Simulation summary

the first-order saddle point on the gas-phase ligand-exchange pathway from Ta(CH3)3Cl2 + Ga(CH3)3 to Ta(CH3)4Cl + Ga(CH3)2Cl (2-step reaction in the singlet state, step 1) was studied in ωB97X-D3(BJ), where its scissile Ta–Cl bond distance equals 2.40 Å, its Mayer bond order of the Ta–Cl bond broken in the reaction equals 0.90, its scissile Ga–C bond distance equals 2.00 Å, its Mayer bond order of the Ga–C bond broken in the reaction equals 0.96, its d(Ta–C) for the bond formed by the reaction equals 3.41 Å and its Ta–C Mayer BO (bond made in the reaction) equals 0.11.